{"formula": "Zn₅S₂Te₃", "sg": "#160", "case": "-1.5% uniaxial strain along [1-100]", "xc": "PBEsol", "remark": "doubtful: the gap is so narrow that the bands may be inverted", "CBM effective mass [m_e]": 0.10}